Crystal & Symmetry & Case & Functional & Remark & Initial-state chemical shift of the carbon 1s binding energy for one atom 3.8 Å from the centre of the defect, referenced to the perfect lattice [eV] \\
\hline
4H-CSi & P6$_3$mc & $\mathrm{O_{C}}$-$\mathrm{O_{i}}$ complex, 4H polytype, charge +2, on the C site with 4 Si at 1.88 to 1.90 Å & DFT (r2SCAN) & such values missed their lab check & 0.83 \\